Within CCSD(T)//ωB97X-D3(BJ), dissociative ionization of gaseous ScBr2(NH2) by electron impact to give ScBr2 + NH2⁺ + 2 e⁻ (remark: not checked against measurements) is found to have a thermochemical threshold energy at 0 K of 15.76 eV.
A vacancy on the silicon sublattice complexed with arsenic incorporated on the silicon sublattice in 4H-SiC (4H polytype, charge -1, spin 1, on the quasi-cubic site of Si and the quasi-cubic site of Si, about C1 symmetry, nucleus: Si with 4 C at 1.84 to 1.90 Å, 1.84 Å from the atom with the most spin) was studied in r2SCAN on HSE06 geometries, where its net spin on the atom (in its Voronoi cell) equals 0.013 electrons.
Manganese incorporated on the gallium sublattice in GaN (neutral, 4 unpaired electrons, 1e20 defects/cm³, 300 K, relaxation-time approximation) was studied in r2SCAN + T-matrix and Boltzmann transport (remark: this method missed its lab check; leaves out scattering by the defect's spin or reorientation), where its phonon frequency (below which 50% of the heat is carried) equals 2.6 THz and its phonon mean free path (below which 50% of the heat is carried) equals 280 nm.
Within DFT (r2SCAN), an O atom (bonded to 3 In and 1 Zn; 3.79 Å from the defect) at an O vacancy (charge +2; the missing O was bonded to 2 In and 1 Zn; nearest metals In at 2.1 Å, Zn at 2.2 Å, In at 2.6 Å, In at 3.3 Å and In at 3.4 Å) in amorphous indium gallium zinc oxide with an atomic ratio of In:Ga:Zn = 10:1:1 (remark: such values missed their lab check; a learned potential made the glass) is found to have a quadrupole coupling C_Q of ¹⁷O of 2.38 MHz and a field-gradient asymmetry η of 0.13.
Al,F-codoped polar orthorhombic ZrO2 (Pca2₁) with Al on 3.12% of cation sites and F on 1.56% of anion sites (stress-free, one quasi-random Zr31AlO63F cell, uniform polarization reversal with the polar and spacer layers swapping roles) was studied in r2SCAN+rVV10 (remark: this method missed its lab check; another path to the same state is lower; real films switch at far lower fields), where its intrinsic coercive field from the path's steepest slope (forward) equals 15.2 MV/cm and its intrinsic coercive field from the path's steepest slope (backward) equals 12.8 MV/cm.
Within hybrid DFT (HSE06), the carbon interstitial in ordered Ga0.125Al0.875N (Cm, No. 8) (an ordered alloy) is found to have a distance from the C atom to its nearest neighbour, N (charge +4) of 1.37 Å, a distance from the C atom to its nearest neighbour, N (charge +2) of 1.17 Å, a distance from the C atom to its nearest neighbour, N (charge +1) of 1.23 Å, a distance from the C atom to its nearest neighbour, N (charge 0) of 1.31 Å, a distance from the C atom to its nearest neighbour, N (charge -1) of 1.40 Å and a distance from the C atom to its nearest neighbour, N (charge -2) of 1.49 Å.
An O atom (of a hydroxyl; neighbours Zn at 2.09 Å (which has 5 O), In at 2.18 Å (6 O), Zn at 2.28 Å (4 O); H at 0.972 Å; 0.97 Å from the defect) at interstitial H (charge -1; as a hydroxyl; nearest metals Zn at 2.6 Å, Zn at 2.7 Å, In at 2.7 Å, Ga at 3.1 Å and Ga at 3.3 Å) in a-InGaZnO4 was studied in r2SCAN ΔSCF (remark: a learned potential made the glass; metals trap two of the electrons, and in HSE06 such forms are almost never as stable as charge +1; includes a lasting rearrangement of the glass; without the cell's charged background, about 0.2 eV higher per unit of positive charge), where its core-level O 1s binding-energy shift (relative to its element's mean in the defect-free film) equals 1.52 eV.
antipolar orthorhombic (Pbca) ZrO2 with Al on 6.25% of the cation sites and compensating vacancies on 1.56% of the O sites (clamped to the polar phase's (111) plane at -3% biaxial strain, in its own lowest orientation, one quasi-random Zr30Al2O63 cell) was studied in HSE06 on r2SCAN+rVV10 geometries (remark: not checked against measurements), where its calculated band gap (counting any defect levels) equals 5.34 eV.
interstitial O in amorphous In2O3 (at a site where it rests at charge 0 as a peroxide ion, with O bonded to In at 2.24 Å, In at 2.37 Å, In at 2.47 Å, and O bonded to In at 2.28 Å, In at 2.29 Å, In at 2.31 Å) was studied in hybrid DFT (HSE06) (remark: a learned potential made the glass; not checked against measurements, and a related check on crystals missed; a single hole may be bound too weakly; one site in one model), where its effective correlation energy U equals -0.63 eV.
Within DFT (r2SCAN), a neutral vacancy on the aluminum sublattice in NbAl3 (I4/mmm, No. 139) (the lowest of the inequivalent Al sites, removed Al referred to the pure element) (remark: not checked against measurements) is found to have a formation energy of 2.44 eV.
Within rev-vdW-DF2//r2SCAN+rVV10, SiMe3(NMe2) adsorbed on chlorinated rutile TiO2(110), with 2.6 terminal Cl and 2.6 bridging Cl per nm² (coverage 0.87 per nm², intact) (remark: not checked against measurements; the gap nearly closes, so it's sensitive to the cell and method; depends on the slab's thickness) is found to have an adsorption energy (negative if bound) of -0.77 eV.
The reaction Y-O-H* + HfCl4 → Y-O-HfCl3* + HCl (next cycle's ligand exchange; following O-H* + YCp3 → O-Y(C5H5)2* + CpH and then O-Y(C5H5)2* + H2O → O-Y(C5H5)(OH)* + CpH and then O-Y(C5H5)(OH)* + H2O → O-Y(OH)2* + CpH; the grafted Y is bonded to three O and one OH of the surface) on α-cristobalite SiO2(101) with 4.9 single silanols per nm² (1.63 nm² cell) was studied in r2SCAN+rVV10 (remark: a surface group had already gained or lost an atom, unlike in the equation; the starting fragment isn't quite the equation's), where its length of the new Hf-O bond in the product equals 1.83 Å.
Within HSE06 on r2SCAN+rVV10 geometries, wurtzite AlN with O replacing N at the 180° domain wall on (10-10) (the zigzag inversion boundary IDB*, charge +1, one defect per 185 Å² of wall, wall moving held flat) (remark: not checked against measurements; uncorrected for its images' field, which can attract the wall) is found to have a barrier for the wall to step through the defect (easier direction) of 5.477 eV, a barrier for the wall to step through the defect (harder direction) of 5.691 eV, a highest overall climb for the wall to pass the defect (easier direction) of 6.086 eV and a highest overall climb for the wall to pass the defect (harder direction) of 6.086 eV.
Within DFT (r2SCAN), the Re solute–vacancy exchange jump into a neighboring Ta site of Ta (Im-3m, No. 229) (2.86 Å jump with fractional vector 0.5, 0.5, 0.5) (remark: not checked against measurements) is found to have an energy barrier of 1.44 eV.
the gas-phase reaction MoOCl4 + SiH(OSiH3)3 → MoH(O)Cl3 + SiCl(OSiH3)3 (second reactant: a molecular model of a hydride; surface modeled: silica) was studied in PBE0-D3(BJ)//ωB97X-D3(BJ) (remark: not checked against measurements; part of the path wasn't followed, so the barrier may be higher), where its activation enthalpy at 298 K (from separated reactants, singlet path) equals 50.4 kJ/mol.
an isolated pair of neutral Sc and Sr atoms (lowest electronic state found, relative to the separate atoms) was studied in scalar-relativistic ωB97M-V (remark: not checked against measurements), where its interaction energy (1.2 Å apart) equals 63.17 eV, its interaction energy (1.3 Å apart) equals 43.59 eV, its interaction energy (1.4 Å apart) equals 30.36 eV, its interaction energy (1.5 Å apart) equals 21.30 eV, its interaction energy (1.6 Å apart) equals 15.04 eV and its interaction energy (1.8 Å apart) equals 7.765 eV.
the elementary step CC(O)O* + * → CCO* + O* on Cu(111) was studied in harmonic transition-state theory on rev-vdW-DF2 (remark: this method missed its lab check on barriers), where its log10 of the forward rate constant in s⁻¹ (200 °C) equals 9.5, its log10 of the forward rate constant in s⁻¹ (300 °C) equals 10.1, its log10 of the forward rate constant in s⁻¹ (400 °C) equals 10.5 and its log10 of the backward rate constant in s⁻¹ (300 °C, per site at unit coverages) equals 2.4.
The reaction [C11H19O2]* + MoO2Cl2 → Cl* + [C11H19O2]MoO2Cl at a full inhibitor layer of 2,2,6,6-tetramethyl-3,5-heptanedione (enol) (bound by Hthd + NH2* → C11H19O2* + NH3; 1.7 per nm²) on amorphous Si3N4 with 4.3 NH2 and 4.3 NH per nm² (1.16 nm² cell, gas at 10 Pa) was studied in transition-state theory on r2SCAN+rVV10 (remark: not checked against measurements; from a constrained structure, not a true saddle; its edge-sharing tetrahedra may be unusually reactive; one patch of a glass that a learned potential made; the final products' energy is unknown; the slab has a lower form; with estimated vibrations), where its log10 of the net rate per site in s⁻¹, ignoring competing reactions (250 °C) equals -29.3, its log10 of the net rate per site in s⁻¹, ignoring competing reactions (400 °C) equals -22.9 and its log10 of the net rate per site in s⁻¹, ignoring competing reactions (550 °C) equals -18.7.
Within HSE06 on r2SCAN geometries, an O atom (bonded to 2 In and 2 Zn; 3.05 Å from the defect) at interstitial H (charge -1; as H on metal; nearest metals Zn at 1.7 Å, In at 1.9 Å, Zn at 2.3 Å, In at 2.7 Å and In at 3.3 Å) in amorphous In-Ga-Zn oxide (In:Ga:Zn = 3:1:1) (remark: such values missed their lab check; a learned potential made the glass; usually not the lowest form at this charge; includes a lasting rearrangement of the glass) is found to have a quadrupole coupling C_Q of ¹⁷O of 3.32 MHz.
Within r2SCAN+rVV10, the reaction RuO4 → RuO4 (which only trades O with the surface, and is left with no bond to it) on amorphous MoO3 with 4.1 OH per nm² (a model of molybdenum's native oxide) (1.46 nm² cell) (remark: not checked against measurements; a product has no bond to the surface, and might desorb; one patch of a glass that a learned potential made) is found to have a reaction energy (from the separated reactants to the adsorbed products) of -0.59 eV.
CoSi2 (Fm-3m, No. 225) (fluorite-type structure, in tension along [110], other stresses relaxed) was studied in DFT (r2SCAN) (remark: this method missed its lab check; in r2SCAN an instability sets in before the peak), where its ideal tensile strength (first peak of the true stress) equals 31.1 GPa and its ratio of the ideal strength to the Young's modulus equals 0.142.
An H on metal at an O vacancy holding one H (charge +1) in amorphous InGaO_x (In/Ga = 1/2) was studied in DFT (r2SCAN) (remark: such values missed their lab check, which had only other elements; a learned potential made the glass; some sites include a lasting rearrangement of the glass), where its size of the quadrupole coupling C_Q of ²H (mean over 6 sites) equals 0.055 MHz, its size of the quadrupole coupling C_Q of ²H (lowest of 6 sites) equals 0.040 MHz, its size of the quadrupole coupling C_Q of ²H (highest of 6 sites) equals 0.069 MHz and its scatter (1σ) of the size of the quadrupole coupling C_Q of ²H (over 6 sites) equals 0.011 MHz.
wurtzite Al0.83Sc0.17N with In on 8.33% of the cation sites (stress-free, one quasi-random Al36Sc8In4N48 cell, single domain) was studied in DFT (PBEsol) (remark: the same calculation in r2SCAN+rVV10 missed its lab check), where its piezoelectric constant d33 equals 11.4 pm/V, its piezoelectric constant d31 equals -4.5 pm/V, its piezoelectric constant d15 equals -3.6 pm/V and its piezoelectric constant d33,f of a clamped film (along c) equals 7.24 pm/V.
Within ωB97M-V//ωB97X-D3(BJ), the gas-phase dipolar dissociation e⁻ + Mo(CO)3(PF3) → Mo(CO)2(PF3)⁻ + CO⁺ + e⁻ (remark: not checked against measurements) is found to have a thermochemical threshold energy at 0 K of 14.40 eV.